{"compound": "non-crystalline SiO2 carrying 4.1 OH per nm² of surface", "system": "C atom (in a molecule with no bond to the surface; bonded to H, O and C) of intact adsorbed butanal, adsorbate coverage of 0.69 per nm²", "method": "HSE06 ΔSCF on r2SCAN+rVV10 geometries", "remark": "its lab check passed, but had no case like this; one small patch, and a learned potential made the glass; the surface is metastable, as it has a lower form; at best metastable, as a reacted form is lower; less sure, as electrons probably drifted into a level that the hole pulls down", "C 1s core ionization energy (relative to the vacuum level of the surface with no adsorbate, calibrated using one experimental peak) [eV]": 294.07}
{"compound": "hydroxylated monoclinic HfO2(-111), with 2.3 terminal OH and 2.3 bridging OH per nm²", "system": "C atom (bonded to H, N and C; one of 2 alike) of intact adsorbed pyridine, coverage 0.76 per nm²", "method": "HSE06 ΔSCF on r2SCAN+rVV10 geometries", "remark": "its lab check passed, but had no case like this", "C 1s core ionization energy (relative to the vacuum level of the surface with no adsorbate, calibrated using one experimental peak) [eV]": 291.46}
{"compound": "Ru(0001), with a quarter layer of O in hcp hollows (2×2)", "system": "C atom (in CO; bonded to O, and to Ru of the surface) of reacted Cr(CO)6 (split into C5CrO5 (on Ru) and CO (on Ru)), coverage 0.99 per nm²", "method": "PBEsol ΔSCF on r2SCAN+rVV10 geometries", "remark": "its lab check passed, but had no case like this; other products may be lower", "C 1s binding energy (referenced to the Fermi level, calibrated to one measured line) [eV]": 285.68}